| Compound | Symmetry | Theory | Result |
|---|---|---|---|
| orthorhombic DyNiSi₂ | Cmcm, No. 63 | r2SCAN | C44 94.1 GPa; C55 74.3 GPa; C66 84.4 GPa |
| tetragonal LiNSr₂Te | P4/mmm, No. 123 | r²SCAN + SOC | VB spin splitting 0.00 meV; valence-band spin-splitting constant 0.00 eV Å; spin splitting of the conduction band 0.00 meV; spin-splitting strength α in the conduction band 0.00 eV Å |